compound & case & theory & remark & result \\
\hline
GaN(10$\bar{1}$0) with coadsorbed NH$_2$ and H, one on each first-layer Ga and N atom, respectively & surface N atom (bonded to 2 H and Ga, and to Mo of the adsorbate; 0.2 Å above the adsorbate-free surface's top heavy atom) beside the adsorbed product of the step N-H* + MoO2Cl2 → N-MoO2Cl* + HCl, coverage 1.01 per nm² & r2SCAN on r2SCAN+rVV10 geometries & the product may have lower forms & ground-state QTAIM charge of N -1.36 e; q$_{Bader}$(N) with the core hole (hole charge included) -1.29 e \\
fully NH-covered TiN(111), with NH on the N sites that continue the bulk lattice & surface N atom (bonded to 3 Ti, and to Hf of the adsorbate; level with the adsorbate-free surface's top heavy atom) beside the adsorbed product of the step N-H* + Hf(NMe2)4 → N-Hf(NMe2)3* + HNMe2, coverage 1.08 per nm² & r2SCAN on r2SCAN+rVV10 geometries & an idealized termination; the product may have lower forms & ground-state QTAIM charge of N -1.56 e; q$_{Bader}$(N) with the core hole (hole charge included) -1.35 e \\
diamond-cubic germanium & substitutional Sn impurity paired with a substitutional N impurity, at the measured lattice, charge -1, atom: N with 2 Ge at 1.91 Å and 1 Sn at 2.14 Å, part of the defect & DFT-r2SCAN & - & N Bader charge q (ground state) -1.41 e \\
β-silicon nitride & H interstitial paired with a C atom occupying a Si lattice site, charge -3 & DFT-r2SCAN & - & 2-atom average of the N net atomic charge (Bader) at 1.7 Å from the defect center -1.95 e; Bader partial charge q on one silicon atom lying 2.2 Å from the defect center 3.02 e; 2-atom average of the N net atomic charge (Bader) at 2.3 Å from the defect center -2.24 e; 2-atom average of the Si net atomic charge (Bader) at 2.9 Å from the defect center 3.07 e; Bader partial charge q on one silicon atom lying 3.0 Å from the defect center 3.08 e; 2-atom average of the N net atomic charge (Bader) at 3.1 Å from the defect center -2.30 e \\